Computed values

When the chlorine-on-oxygen substitutional defect in InGaZnO₄ (amorphous, 270 K/ps cooling) (at an O site originally bonded to Ga at 1.84 Å, Zn at 2.05 Å, In at 2.14 Å, Zn at 2.18 Å) is calculated with DFT-r2SCAN (remark: a learned potential made the glass; not checked against measurements; one site in one model; includes a lasting rearrangement of the glass), the Fermi level, counted upwards from the conduction band minimum, at which the ion takes two electrons and parts into a neutral O vacancy and a distant ion (charge +1) is 0.57 eV.
When the band of the wag of SiH2 bonded to C and Ge (mixed with the rock of CH3 bonded to Si; Si-C stretch of CH3 bonded to Si; one mode per cell) at the reacting site after the step SiH3CH3(g) → SiH2CH3* + H* (at neighbouring atoms of two dimers in one row (bare Ge and bare Ge)) on silicon (001) (clean, 2x1 reconstruction) (2.4 nm² cell) is calculated with DFT-PBEsol (remark: not checked against measurements; the product may have lower forms), the infrared intensity (per cell, field normal to the surface) is 7.1 km/mol.
We ran rev-vdW-DF2 on SiH₂I₂ adsorbed on the Si-terminated Mo₃Si(110) surface pre-covered by 14.8 F nm⁻² (1.35 nm² cell) (remark: this method missed its lab check on clean surfaces; the surface itself rearranges; the layer rearranges into a lower form than its reference; an adsorbed state may be short-lived; it may split as it lands; may include a further rebuilding of the surface; it binds differently on the clean surface) and found that its change in adsorption energy from the clean surface (positive if weaker) is 1.50 eV.
We ran r2SCAN ΔSCF on r2SCAN+rVV10 geometries on a surface Al atom (bonded to 3 O, and to N of the adsorbate; 0.4 Å above the adsorbate-free surface's top heavy atom; Al-O 1.72 to 1.73 Å, Al-adsorbate N 1.99 Å) beside intact adsorbed Ta(NMe2)5 on clean (0001) face of Al₂O₃ in the alpha phase (coverage 0.73 per nm²) (remark: its lab check passed, but had no case like this; partly dissociated, with a bond stretched by over 18%; at best metastable, as a reacted form is lower) and found that its core-level Al 2p3/2 binding-energy shift (relative to the substrate's own line) is -0.68 eV, its initial-state part of the Al 2p3/2 shift (relative to the substrate's own line) is -0.80 eV and its final-state (screening) part of the Al 2p3/2 shift (relative to the substrate's own line) is 0.12 eV.
When a Mn-on-La substitution (Mn(La)) in hexagonal La₂O₃ in P3̄m1 (charge +2, spin 1, about C3v symmetry) is calculated with PBEsol on HSE06 geometries, the net spin on all the La atoms is 0.03 electrons, the net spin on all the Mn atoms is 1.60 electrons and the net spin on all the O atoms is 0.37 electrons.
We ran r2SCAN molecular dynamics on the recoil ejection of S from the surface of initially bare Mo(100), then modified (added S: 5.1 per nm²) (kick along the outward normal to the S atom, which has 5 S-Mo bonds to the surface and is outermost, 0.79 nm² cell at 0 K, one trajectory after a recoil of 7.471 eV) and found that its gain in potential energy (at 8.13 fs) is 0.73 eV, its gain in potential energy (at 17.01 fs) is 2.11 eV, its gain in potential energy (at 25.47 fs) is 3.43 eV, its gain in potential energy (at 37.99 fs) is 4.90 eV, its gain in potential energy (at 54.43 fs) is 5.72 eV and its gain in potential energy (at 71.41 fs) is 6.34 eV.
When O on N's site with added H near the interface of Al2O3 on GaN(0001) (6.2 Å into the GaN from interface 2, the N face, (000-1), of GaN against Al2O3) is calculated with TASK (remark: one site in one model; a metastable level in HSE06; the passivant doesn't stay bonded at the defect; the same calculation in HSE06 missed its lab check), the transition level above valence band of GaN (+1/0) is 0.46 eV.
We ran rev-vdW-DF2//r2SCAN+rVV10 on a neutral Sn atom on Ga's site in clean GaAs(001)-β2(2×4) (2.55 nm² cell) (remark: r2SCAN+rVV10 missed its lab check; the reference has a trapped carrier, so it depends on that one's depth) and found that its segregation energy from the sixth atomic layer to the second atomic layer (a fourfold site) (negative if favourable) is -0.44 eV, its segregation energy from the sixth atomic layer to the second atomic layer (a threefold site) (negative if favourable) is -0.74 eV and its segregation energy from the sixth atomic layer to the fourth atomic layer (negative if favourable) is -0.36 eV.
We ran r2SCAN ΔSCF on a metal with a share of the trapped electrons at an O vacancy (charge 0) in amorphous multicomponent oxide with In, Ga and Zn cations in a mole ratio of 2:1:1 (remark: not checked against measurements; a learned potential made the glass; some sites may ionize in a larger cell) and found that its core-level Ga 2p binding-energy shift (relative to its element's mean in the defect-free film, mean over 21 sites where that is Ga) is -0.28 eV, its core-level Ga 2p binding-energy shift (relative to its element's mean in the defect-free film, lowest of 21 sites where that is Ga) is -0.77 eV, its core-level Ga 2p binding-energy shift (relative to its element's mean in the defect-free film, highest of 21 sites where that is Ga) is 0.10 eV, its scatter (1σ) of the core-level Ga 2p binding-energy shift (over 21 sites where that is Ga) is 0.24 eV, its core-level Ga 2p binding-energy shift (relative to its element's mean in the defect-free film, mean over the 18 sites where it's bonded to 3 O) is -0.32 eV and its core-level Ga 2p binding-energy shift (relative to its element's mean in the defect-free film, mean over the 3 sites where it's bonded to 4 O) is -0.09 eV.
When the band of the C-H stretch of CH3 bonded to Mo (one mode per cell) at the reacting site after the step O-MoCl4* + AlMe3 → O-MoMeCl3* + AlMe2Cl (earlier: MoCl5 binds at O-H and loses Cl as HCl) on SiO₂(101) (α-cristobalite, 4.9 single silanols/nm²) (1.6 nm² cell) is calculated with rev-vdW-DF2 (remark: such values missed their lab check in r2SCAN+rVV10; the product may have lower forms), the harmonic wavenumber is 3016 cm-1.
We ran HSE06-D3(BJ)//r2SCAN+rVV10 on the etch reaction MnCl2(s) + CH3COOH(g) → MnCl(CH3COO)(g) + HCl(g) of crystalline MnCl₂ in R-3m (remark: only r2SCAN+rVV10 has a lab check's verdict) and found that its overall reaction energy per atom removed is 2.60 eV.
We ran rev-vdW-DF2 on an ordered monolayer of the alcohol C8H18O (R-OH → RO* + ½ H2, R = octyl) on bare Rh(111) (4.02 molecules per nm², 1 per cell) (remark: this kind of calculation missed its lab check) and found that its monolayer thickness (from the uncoated surface's top atom to the molecules', not counting H) is 9.2 Å.
We ran LAK ΔSCF on r2SCAN geometries on a Hf atom (bonded to 5 O at 2.05 to 2.42 Å and 1 Ti at 3.03 Å; 3.8 Å from the defect's centre; 2.7 Å into the orthorhombic Hf0.5Zr0.5O2 from the electrode's outer plane that the polarization points away from) at F on O's site (1.4 Å outside the electrode's outer plane that the polarization points away from) in a stack of orthorhombic Hf₀.₅Zr₀.₅O₂ thin film between (111)-oriented TiN electrodes (remark: atoms' shifts narrowly missed their lab check; one small model of the interface; atoms move off their sites; the stack's own moments are left out; a final state screened by an electron from the metal, up to 1 eV under the poorly screened one; the oxide's binding energies are probably too high) and found that its difference of the Hf 4f binding energy from that of gaseous HfF4 (the solid's counted from the Fermi level, and the gas's from the vacuum level) is -9.06 eV.
When polar o-ZrO₂ co-doped on the cation sublattice with Ge (3.12%) and Ti (3.12%) (stress-free, one quasi-random Zr30GeTiO64 cell, uniform polarization reversal through the tetragonal structure) is calculated with DFT (LDA) (remark: the same calculation in r2SCAN+rVV10 missed its lab check; real films switch at far lower fields), the intrinsic coercive field from the path's steepest slope (forward) is 10.5 MV/cm and the intrinsic coercive field from the path's steepest slope (backward) is 9.1 MV/cm.
We ran DFT-r2SCAN on an Os-on-Al substitution (Os(Al)) in AlN (net spin 0 μB at charge +1 and 1 μB at charge 0) (remark: from an extrapolated curve; such barriers missed their lab check, and real ones can be far lower) and found that its classical capture barrier from the configuration-coordinate curves (electron capture at charge +1) is 0.85 eV.
We ran PBEsol on HSE06 geometries on a Mg–vacancy defect pair (Mg(B)–v(N)) in BN in F4̄3m (charge -1, spin 1/2, about Cs symmetry, nucleus: N with 4 B at 1.54 to 1.58 Å, 1.54 Å from the atom with the most spin, mean of 2 alike) and found that its isotropic ¹⁴N hyperfine coupling a is 5.08 MHz, its axial ¹⁴N hyperfine coupling b (A∥ = a + 2b) is 1.74 MHz, its quadrupole coupling eQVzz/h of ¹⁴N is 0.17 MHz and its net spin on the atom (in its Voronoi cell) is 0.031 electrons.
We ran PBEsol on r2SCAN geometries on the model's only Al atom bonded to three O and one Mo in the amorphous Al2O3 in a stack of pair of Mo(110) electrodes separated by amorphous Al₂O₃ (remark: atoms' shifts narrowly missed their lab check; one small model of the interface; the stack has a lower, rebuilt form; the shift's zero is unsure by a few tenths of an eV; the frozen core made Al's shifts 12% off in test molecules) and found that its initial-state Al 2p binding-energy shift (relative to the mean line 3 to 5.5 Å from the metal in the amorphous Al2O3) is -0.09 eV.
When the band of the C-H stretch of CH3 bonded to N (the higher in wavenumber of 2 such; 2 modes per cell) at the reacting site before the step NMe2* → NMe* + CH3* (earlier: NMe2 is adsorbed alone) on pristine Ru(0001) (1.0 nm² cell) is calculated with DFT-PBEsol, the mean length of the stretching bonds is 1.109 Å.
When gaseous AlMe2(hmds) (name: (bis(trimethylsilyl)amido)dimethylaluminium) is calculated with G0W0@ωB97X-D3(BJ)//ωB97X-D3(BJ), the binding energy of occupied level 1 (counted from the highest, with levels of like energy grouped) is 8.8 eV.
When an ordered monolayer of the carboxylic acid C9H18O2 (R-COOH → RCOO* + H*, R = octyl, H* on a surface anion) on bare wurtzite ZnO(10-10) (3.98 molecules per nm², 2 per cell) is calculated with optB88-vdW on rev-vdW-DF2 geometries (remark: this kind of calculation missed its lab check; such changes were mostly too negative), the change in work function on coating (the step in the vacuum level, with no band bending) is -0.68 eV.
When an ordered monolayer of the sulfonic acid C6H6O3S (R-SO3H → RSO3* + ½ H2, R = phenyl) on clean silver (111) surface (3.47 molecules per nm², 1 per cell) is calculated with rev-vdW-DF2 (remark: not checked against measurements), the reaction energy per molecule (from the uncoated surface and the gas, negative if favourable) is -1.02 eV, the reaction energy per area (from the uncoated surface and the gas, negative if favourable) is -3.5 eV/nm² and the work function of the uncoated surface is 4.76 eV.
When a lone indium (In) atom on free-standing pristine monolayer 1H-MoS₂, lattice stretched 6% in both in-plane directions is calculated with HSE06+rVV10 on r2SCAN+rVV10 geometries (remark: not checked against measurements), the barrier to pass through the sheet from where it lands is 2.96 eV.
When a defect pair of C on the Si site and a vanadium-on-Si substitution in 4H-CSi in P6₃mc (in its lowest form at each charge) is calculated with DD-r2SCAN (remark: not checked against measurements), the lowest principal value of the elastic dipole (positive if it expands the crystal) (charge -1, Fermi level at the valence band top) is -7.7 eV, the middle principal value of the elastic dipole (positive if it expands the crystal) (charge -1, Fermi level at the valence band top) is -5.9 eV and the highest principal value of the elastic dipole (positive if it expands the crystal) (charge -1, Fermi level at the valence band top) is -3.1 eV.
We ran DFT-r2SCAN on a Ta–H defect pair (Ta(Hf)–Hᵢ) in monoclinic HfO₂ in P2₁/c (charge 0) (remark: such values missed their lab check) and found that its initial-state O 1s binding-energy shift from the perfect crystal (one atom 1.9 Å from the defect's centre, the lower in value of 2 sorts there) is 0.10 eV, its initial-state O 1s binding-energy shift from the perfect crystal (one atom 1.9 Å from the defect's centre, the higher in value of 2 sorts there) is 0.26 eV, its initial-state O 1s binding-energy shift from the perfect crystal (one atom 2.0 Å from the defect's centre) is 0.46 eV, its initial-state O 1s binding-energy shift from the perfect crystal (one atom 2.1 Å from the defect's centre) is 0.06 eV, its initial-state O 1s binding-energy shift from the perfect crystal (one atom 2.8 Å from the defect's centre) is 0.07 eV and its initial-state O 1s binding-energy shift from the perfect crystal (one atom 2.9 Å from the defect's centre) is 0.02 eV.